Calculated properties

- alpha-Al2O3 (R-3c), pair made of F incorporated on the O sublattice and Ga incorporated on the Al sublattice (FO–GaAl), charge 0, spin 1/2, about C1 symmetry, nucleus: O with 3 Al at 1.82 to 1.94 Å and 1 Ga at 1.93 Å, 1.93 Å from the atom with the most spin: HSE06 (remark: this charge is never the stable one) p-orbital spin population in the atom's PAW sphere 0.061 electrons
- HfZrO4 (Pc), Al on Hf's site next to Ti on Hf's site, polar orthorhombic phase, Hf and Zr in alternate (001) planes, charge 0, spin 1/2, about C1 symmetry, nucleus: O with 1 Al at 2.02 Å, 1 Hf at 2.05 Å, 1 Zr at 2.19 Å and 1 O at 2.26 Å, 2.26 Å from the atom with the most spin: HSE06 (remark: a lower, rearranged state exists) p-orbital spin population in the atom's PAW sphere 0.198 electrons
- beta-Ga2O3 (C2/m), Mo incorporated on the Ga sublattice (MoGa), charge +1, spin 1, on the Ga site with 6 O at a mean 2.00 Å, about C1 symmetry, nucleus: O with 2 Ga at 1.84 to 1.96 Å and 1 Mo at 2.03 Å, 2.03 Å from the atom with the most spin: HSE06 p-orbital spin population in the atom's PAW sphere 0.041 electrons
- monoclinic HfO2 (P21/c), pair made of Ba incorporated on the Hf sublattice and an O monovacancy (BaHf–VO), charge -3, spin 1/2, on the O site with 3 Hf at a mean 2.08 Å, about C1 symmetry, nucleus: O with 4 Hf at 2.11 to 2.41 Å, 2.41 Å from the atom with the most spin: HSE06 p-orbital spin population in the atom's PAW sphere 0.004 electrons
- hexagonal GaN, pair made of Mn incorporated on the Ga sublattice and Zn incorporated on the Ga sublattice (MnGa–ZnGa), charge 0, spin 3/2, about Cs symmetry, nucleus: N with 1 Mn at 1.81 Å, 2 Ga at 1.97 Å and 1 Zn at 2.13 Å, 1.81 Å from the atom with the most spin: HSE06 p-orbital spin population in the atom's PAW sphere -0.106 electrons
- wurtzite AlN (P63mc), Mg on Al's site next to a vacancy of N, charge +1, spin 1/2, about Cs symmetry, nucleus: N with 4 Al at 1.85 to 1.91 Å, 1.85 Å from the atom with the most spin, mean of 2 alike: HSE06 p-orbital spin population in the atom's PAW sphere 0.021 electrons
- monoclinic ZrO2, Os incorporated on the Zr sublattice (OsZr), charge +3, spin 1/2, about C1 symmetry, nucleus: O with 1 Os at 1.84 Å and 2 Zr at 2.33 to 2.34 Å, 1.84 Å from the atom with the most spin: HSE06 p-orbital spin population in the atom's PAW sphere 0.079 electrons
- c-BN, pair made of Be incorporated on the B sublattice and a N monovacancy (BeB–VN), charge -1, spin 1/2, about Cs symmetry, nucleus: N with 4 B at 1.54 to 1.57 Å, 4.08 Å from the atom with the most spin, mean of 2 alike: HSE06 p-orbital spin population in the atom's PAW sphere 0.011 electrons
- rutile TiO2, pair made of Al incorporated on the Ti sublattice and F incorporated on the O sublattice (AlTi–FO), charge +1, spin 1/2, about C1 symmetry, nucleus: O with 3 Ti at 1.90 to 2.01 Å, 2.79 Å from the atom with the most spin, mean of 2 alike: HSE06 p-orbital spin population in the atom's PAW sphere 0.018 electrons
- alpha-quartz GeO2 (P3121), Al incorporated on the Ge sublattice (AlGe), charge 0, spin 1/2, about C1 symmetry, nucleus: O with 1 Al at 1.70 Å and 1 Ge at 1.71 Å, 2.77 Å from the atom with the most spin: HSE06 (remark: HSE06, which gave the structure, may spread the hole too far) p-orbital spin population in the atom's PAW sphere 0.033 electrons
- bixbyite In2O3 (Ia-3), Ga on In's site next to interstitial O, charge +1, spin 1/2, on the In site with 6 O at a mean 2.19 Å, about C1 symmetry, nucleus: O with 1 O at 1.32 Å, 1 Ga at 2.01 Å and 1 In at 2.43 Å, part of the defect and with the most spin: HSE06 p-orbital spin population in the atom's PAW sphere 0.477 electrons